Calculated properties

[vdW-DF-cx] trigonal Br6IrNaRb2(10-10) surface (P-3m1), 19.1 Å film: E_vac − E_VBM = 4.86 eV